First-principles data

amorphous Ga-Zn oxide (Ga:Zn = 1:5), Zn atom (bonded to 4 O at 1.90 to 2.03 Å) (the higher in coupling of 2 such), defect-free, quenched sample 4 by HSE06 on r2SCAN geometries (remark: such values missed their lab check; a learned potential made the glass) → C_Q (e²qQ/h) of ⁶⁷Zn 18.2 MHz